Computed values

- β′-Mg₉Si₅: r²SCAN 3p-projected electron count per Si site in the occupied bands 4.3, barycentre of the filled part of the Si 3p band referenced to the valence band edge Ev -2.72 eV
- tetragonal FeIr₃Al₄ intermetallic (No. 139), Mössbauer hyperfine parameters of 57Fe: r²SCAN isomer shift at Fe nuclei relative to bcc Fe 0.43 mm/s, ΔEQ(Fe) 0.10 mm/s, principal EFG component Vzz at the Fe site 0.62 ×10²¹ V/m², Fe quadrupolar asymmetry parameter ηQ 0.00